Task: estimate the LAK result for monoclinic Al₃As₂InN₂ (Cm, #8) (at p = 6 GPa) (remark: doubtful: so small a gap may close between the k-points).
Answer: calculated band gap E_g 0.1 eV

Q: What does TASK give for rhombohedral BaCaHf₂O₁₂Sr₂Ti₂ (R3m, #160)?
A: The calculated band gap E_g is 3.5 eV.

Measurements on unstrained PbCl2 (orthorhombic, Pnma) find a band gap of 4.86 eV (5 K, from n=1 and n=2 excitons, assumed hydrogenic, exciton series).
Q: What does evGW@r2SCAN give for orthorhombic lead chloride (under +2.25% shear between [010] and [100])?
A: The calculated band gap E_g is 5.8 eV.

Q: What does hybrid DFT (HSE06) give for Pb2Zn3S5 (R3m) (at 3 GPa)?
A: The calculated band gap E_g is 1.2 eV.